Calculated properties

GeSi$_{2}$O$_{6}$ (C222), +2% uniaxial strain along [010] / DFT (PBE) / strain-induced change in total energy: 1.475 meV atom⁻¹ / uniaxial stress (tension positive): 1.768 GPa
Ga$_{2}$InBi$_{3}$N$_{6}$ (P3m1) / DFT (PBEsol) / D$_{calc}$: 8.263 g/cm^3 / average nearest-neighbor distance ⟨d$_{NN}$⟩: 2.123 angstrom / a-axis length: 3.430 angstrom / cell length c: 19.04 angstrom / average of the 4 shortest interatomic distances from the Bi site: 2.362 angstrom
Ga$_{6}$PAs$_{2}$Sb$_{3}$ (Pm) / PET-OMat-S (machine-learned potential) / bulk modulus B: 52 GPa
HfZr2VSe8 (Amm2) / DFT (PBEsol) / D$_{calc}$: 5.770 g/cm^3 / average nearest-neighbor distance ⟨d$_{NN}$⟩: 2.533 angstrom / a-axis length: 5.267 angstrom / cell length b: 7.295 angstrom / cell length c: 15.63 angstrom / average of the 2 shortest interatomic distances from the Se site: 2.580 angstrom
titanium(IV) oxide-II, +2% biaxial strain in the (100) plane, other dimensions held / PET-MAD-S 1.6 (machine-learned potential) / strain-induced change in total energy: 11.18 meV atom⁻¹ / average in-plane stress (tensile positive): 8.468 GPa
MnCdTe$_{2}$ (Cm), +1.5% uniaxial strain along [100] / DFT (PBEsol) / a-axis length: 7.789 angstrom / cell length b: 4.472 angstrom / cell length c: 7.723 angstrom / D$_{calc}$: 5.555 g/cm^3 / average nearest-neighbor distance ⟨d$_{NN}$⟩: 2.702 angstrom / shortest bond length from Mn to its first coordination sphere: 2.671 angstrom
Hf$_{2}$Rb$_{2}$O$_{5}$ (P4/mmm) / DFT (PBE) (remark: doubtful: it includes the strain energy of another functional's geometry) / formation enthalpy: -2.67 eV atom⁻¹
Sn$_{13}$Si$_{3}$ (P3m1) / MACE-MPA-0 (machine-learned potential) (remark: without LO-TO splitting) / highest phonon wavenumber at q = 0 (without LO–TO splitting): 316 1/cm
SbFeSe$_{3}$ (R3) / DFT (PBEsol) / a-axis length: 6.732 angstrom / cell length c: 16.87 angstrom / D$_{calc}$: 6.238 g/cm^3 / average nearest-neighbor distance ⟨d$_{NN}$⟩: 2.481 angstrom / shortest bond length from Se to its first coordination sphere: 2.408 angstrom / maximum distance from Se to its first-shell neighbors: 2.850 angstrom
AlIn$_{2}$P$_{2}$As (P3m1) / GFN1-xTB (tight binding) / lowest optical phonon frequency at Γ (imaginary shown as negative): 30.26 1/cm
zirconium nitride bromide, free-standing 2D crystal / HSE06 hybrid DFT / calculated band gap: 2.89 eV
CoBaSO (Cmcm), spins ferromagnetic / DFT (PBEsol) (remark: doubtful) / spin polarization P close to the Fermi level: -51.06 %
Al$_{2}$LuLaO$_{6}$ (P4/mmm), at 2 GPa / DFT (PBE) / calculated direct gap E$_{g}$,dir: 3.431 eV
BiLiS$_{2}$ (P4/mmm), +2.25% biaxial strain in the (001) plane, other dimensions held / DFT (PBE) / average nearest-neighbor distance ⟨d$_{NN}$⟩: 2.724 angstrom / shortest bond length from S to its first coordination sphere: 2.724 angstrom / maximum distance from S to its first-shell neighbors: 2.896 angstrom
ZnCd$_{2}$MgO$_{4}$ (R3m) / DFT (PBEsol) (remark: without LO-TO splitting) / highest phonon wavenumber at q = 0 (without LO–TO splitting): 599 1/cm
GeC (P63/mmc) / PET-OMat-S+D3(BJ) (machine-learned potential) / formation enthalpy: 0.84 eV atom⁻¹